Simulation summary

Formula & Symmetry & Method & ΔE$_f$ [eV per atom] \\
\hline
LaNi$_2$H$_7$ & Amm2 & DFT-r2SCAN & -0.34 \\